Compound; Space group; Case; Theory; Remark; log10 of the diffusion coefficient in m²/s at 100 °C; log10 of the diffusion coefficient in m²/s at 400 °C; log10 of the diffusion coefficient in m²/s at 800 °C; Diffusion activation energy Q (from the slope of the Arrhenius plot at 400 °C) [eV]; log₁₀[D₀/(m² s⁻¹)] at 400 °C
zirconium disilicide; No. 63; Ar diffusing interstitially, kick-out configuration with Ar in place of Si at the energy minimum, transport along the fastest axis [100]; r2SCAN+rVV10 + harmonic transition-state theory on rescaled r2SCAN geometries and vibrations; "not checked against measurements; the small cell strains the saddle, raising its energy; one saddle of the network is mostly a move of host atoms, with an assumed prefactor; most of the impurity would be trapped at vacancies, so a measured diffusivity would be lower; reaching this path from the most stable site may cost more"; -18.2; -13.2; -11.0; 0.82; -7.1